First-principles data

At the r²SCAN level, C₁₂H₉ClN₄Pt (space group C2/c) shows a r2SCAN-calculated gap in the absence of spin-orbit effects of 2.78 eV. According to r²SCAN, CrAg₃O₄Cl (space group P4/nmm) has a r2SCAN-calculated gap in the absence of spin-orbit effects of 1.33 eV. According to r²SCAN, C18H15ClN2O2S (space group P-1) has a r2SCAN-calculated gap in the absence of spin-orbit effects of 3.12 eV. According to r²SCAN, Na3Bi2InS6 (space group C2/m) has a r2SCAN-calculated gap in the absence of spin-orbit effects of 2.00 eV.